Simulation summary

[r²SCAN] Ni2TiHf3Si4 (Amm2): enthalpy of formation = -0.78 eV per atom
[HSE] Pt3Mn (P63/mmc) (remark: doubtful: it includes the strain energy of another functional's geometry): enthalpy of formation = -0.51 eV per atom